Cs$_2$NaAmCl$_6$ (Fm$\bar{3}$m); r2SCAN+rVV10; electron density of states mass 3.7 m_e; effective density of conduction states at 300 K 1.8e+20 per cm³; distance to the next conduction band of its spin 3.52 eV; distance to the conduction bottom of the other spin 2.57 eV; hole mass 13 m_e; hole density of states mass 12 m_e
Ca$_4$MgAg$_3$ (P4/mmm); DFT-r2SCAN; plasma frequency 5.67 eV; rms Fermi velocity 6.15 ×10⁵ m/s; resistivity times mean free path 10.6 ×10⁻¹⁶ Ω m²; lowest plasma frequency 5.51 eV; highest plasma frequency 5.75 eV; resistivity times mean free path along best axis 10.5 ×10⁻¹⁶ Ω m²
VMn3Ru4 (Pmmm); DFT-r2SCAN; mean Bader basin volume (V) 9.0 Å³; mean Bader basin volume (Mn) 10.2 Å³; mean Bader basin volume (Ru) 17.0 Å³
Y$_6$SnSb$_2$ (P$\bar{6}$2m); r2SCAN+rVV10; nearest neighbours (Y–Sn) 3.03 Å; nearest neighbours (Y–Sb) 3.11 Å
Sr$_3$Ni$_4$Zn$_4$ (I$\bar{4}$3m); DFT-r2SCAN; mean Bader basin volume (Sr) 19.6 Å³; mean Bader basin volume (Ni) 16.8 Å³; mean Bader basin volume (Zn) 21.7 Å³
Ba2LaSbO6 (R-3); r2SCAN shifted to the HSE06 gap; onset of direct absorption at 1 per μm 6.26 eV; calculated onset above band gap 0.40 eV; onset of direct absorption at 10 per μm 6.55 eV; direct absorption at 589 nm 0.00 per μm; efficiency of an ideal solar cell 0.5 μm thick by direct absorption 0.0 %
YbMn2As2 (P-3m1); DFT-r2SCAN; interband ε2 (3 eV) 9.6; interband ε2 (5 eV) 8.7
Co$_2$RuZnC (P4/mmm); DFT-r2SCAN; net magnetic moment 0.00 μB/atom
Ca$_2$NiPtO$_6$ (C2/m); r2SCAN+U; resistivity times mean free path along worst axis 47.5 ×10⁻¹⁶ Ω m²; spin polarisation of current 99 %
Lu$_3$CmS$_6$ (P2$_1$/m); DFT-r2SCAN; mean Bader charge (Lu) 2.00 e; mean Bader charge (Cm) 1.88 e; mean Bader charge (S) -1.31 e
Sr$_3$Sn$_2$N$_2$ (P2$_1$/m); r2SCAN+rVV10; permittivity at 633 nm (ε1) 9.9; permittivity at 633 nm (ε2) 6.9
La$_3$Ni$_4$Zn$_7$ (C2/m); DFT-r2SCAN; unscreened plasma energy of free electrons 3.29 eV; least unscreened plasma energy over polarisations 2.53 eV; lowest plasmon 12.79 eV; plasmonic quality −ε1/ε2 at 633 nm 0.33; sunlight absorbed by an opaque piece 36 %; daylight through a 10 nm film 23 %
ZnVO(SeO$_3$)$_2$ (P2$_1$/c); r2SCAN+U shifted to the HSE06 gap; refractive index at 589 nm (perpendicular to the ab plane) 1.88; refractive index at 589 nm (along b) 1.92; refractive index at 589 nm (along a) 1.96
Na2U2HfSe6 (C2/m); r2SCAN+rVV10; electrons per atom (filled shells, U 6d) 2.1; electrons per atom (filled shells, U 5f) 3.1; band centre from the Fermi level (filled shells, U 5f) -0.62 eV; electrons per atom (filled shells, Hf 5d) 2.6; electrons per atom (filled shells, Se 4p) 4.6; band centre from the Fermi level (filled shells, Se 4p) -3.58 eV
Cr$_2$RhPt$_9$ (P4/mmm); DFT-r2SCAN; bulk modulus 244 GPa
BaScBi3 (Pbcm); r2SCAN+rVV10; electrons per atom (filled shells, Ba 5p) 6.0; band centre from the Fermi level (filled shells, Ba 5p) -13.72 eV; electrons per atom (filled shells, Sc 3d) 1.8; band centre from the Fermi level (filled shells, Sc 3d) -1.65 eV; electrons per atom (filled shells, Bi 6s) 1.8; band centre from the Fermi level (filled shells, Bi 6s) -10.57 eV
ordered Sc$_{3.5}$Ga$_{1.5}$N (Cmmm); DFT-r2SCAN; shear modulus 71.7 GPa; Young's modulus 174 GPa; Poisson ratio 0.22; density 4.44 g/cm³; hydrostatic bulk modulus 101 GPa; universal anisotropy index 0.20
CaLa2Pd2 (P4/mbm); DFT-r2SCAN; permittivity at 633 nm (ε1) -2.4; permittivity at 633 nm (ε2) 15
ScRu$_2$P$_2$ (I4/mmm); DFT-r2SCAN; nearest neighbours (P–P) 2.25 Å; nearest neighbours (Ru–P) 2.32 Å; nearest neighbours (Sc–P) 3.04 Å
WGeAs (C2/m); DFT-r2SCAN; volume 16.9 Å³/atom
Ti$_3$TaMn$_2$ (P4/mmm); DFT-r2SCAN; Curie temperature 459 K; mean field temperature 632 K; Curie Weiss temperature 632 K; magnon bandwidth 371 meV
YPdCu (C2/m); DFT-r2SCAN; width of hyperbolic range 0.00 eV; mean interband ε2 from 800 to 2500 nm 33
W$_2$TeSe$_2$S (P3m1); r2SCAN+rVV10; bulk over shear modulus 1.38; longitudinal sound speed 3.38 km/s; transverse sound speed 2.05 km/s; mean sound speed 2.27 km/s; Debye temperature 244 K; minimum lattice thermal conductivity 0.55 W/(m K)
InCrSbF$_6$ (P1); r2SCAN+U+rVV10; site moments (Cr) 3.00 μB